With r2SCAN meta-GGA, we obtain for the (112) surface of TiBeSi [Pnma] a surface energy per unit area of 2.0 J/m^2.